Crystal & System & Method & Remark & Bulk-referenced IP on the positive side of the polarization [eV] & Ionization energy (IE) from the bulk VBM at the face with negative polarization charge [eV] \\
\hline
a free-standing (111) film of 2 cation layers cut from polar orthorhombic (Pca21) HfO2 & polar axis c, with 4 H2O taken up on each face per 45 Å² cell & HSE06 on r2SCAN+rVV10 geometries & this method missed its lab check; some molecules are loosely bound and turn easily; sensitive to the arrangement of H; the k-mesh can miss a band edge & 6.38 & 6.83 \\